TlCdCrCl6 (thallium cadmium chromium chloride) [P312] | DFT (PBEsol) | wavenumber of the lowest-lying optical phonon at the Brillouin zone centre (negative if imaginary): 31.54 cm⁻¹
Ti4AlGeN2 [P-6m2] | DFT (PBEsol) | wavenumber of the lowest-lying optical phonon at the Brillouin zone centre (negative if imaginary): 109.1 cm⁻¹
BeTl2GeTe4 [I-42m] | PET-OMat-S (machine-learned potential) | wavenumber of the lowest-lying optical phonon at the Brillouin zone centre (negative if imaginary): 10.63 cm⁻¹
NbCo2Ni intermetallic [R-3m] | SevenNet-l3i5 (machine-learned potential) | wavenumber of the lowest-lying optical phonon at the Brillouin zone centre (negative if imaginary): 73.33 cm⁻¹
LiBaInCl6 (lithium barium indium chloride) [P312] | PET-MAD-S 1.6 (machine-learned potential) | wavenumber of the lowest-lying optical phonon at the Brillouin zone centre (negative if imaginary): 57.64 cm⁻¹
Cr2NbMoN4 (chromium niobium molybdenum nitride) [P3m1] | DFT (r2SCAN) | wavenumber of the lowest-lying optical phonon at the Brillouin zone centre (negative if imaginary): 143.3 cm⁻¹
Au2In2SnBi intermetallic [R3m] | PET-OMat-S (machine-learned potential) | wavenumber of the lowest-lying optical phonon at the Brillouin zone centre (negative if imaginary): 22.97 cm⁻¹
BaPdP [P63/mmc] | DFT (PBEsol) | wavenumber of the lowest-lying optical phonon at the Brillouin zone centre (negative if imaginary): 65.17 cm⁻¹
Ti2PdCu2 intermetallic [P4/nmm] | DFT (PBEsol) | wavenumber of the lowest-lying optical phonon at the Brillouin zone centre (negative if imaginary): 73.17 cm⁻¹
Hf3TiS2Se6 [C2] | PET-OMAD-S+D3(BJ) (machine-learned potential) | wavenumber of the lowest-lying optical phonon at the Brillouin zone centre (negative if imaginary): 70.20 cm⁻¹
La5RuSe4 [I4/m] | PET-OMAD-S (machine-learned potential) | wavenumber of the lowest-lying optical phonon at the Brillouin zone centre (negative if imaginary): 33.02 cm⁻¹
Ba5O4 (barium oxide) [I4/m] | DFT (PBEsol) | wavenumber of the lowest-lying optical phonon at the Brillouin zone centre (negative if imaginary): 72.81 cm⁻¹
YAgOSe [R-3m] | SevenNet-l3i5 (machine-learned potential) | wavenumber of the lowest-lying optical phonon at the Brillouin zone centre (negative if imaginary): 63.30 cm⁻¹
Co2Pt6Ni intermetallic [Fmmm] | EAM (force field) | wavenumber of the lowest-lying optical phonon at the Brillouin zone centre (negative if imaginary): 84.76 cm⁻¹
Pd4Si [P4/nbm] | PET-OMAD-S (machine-learned potential) | wavenumber of the lowest-lying optical phonon at the Brillouin zone centre (negative if imaginary): 73.07 cm⁻¹
V11Co intermetallic [Immm] | DFT (PBEsol) | wavenumber of the lowest-lying optical phonon at the Brillouin zone centre (negative if imaginary): 144.4 cm⁻¹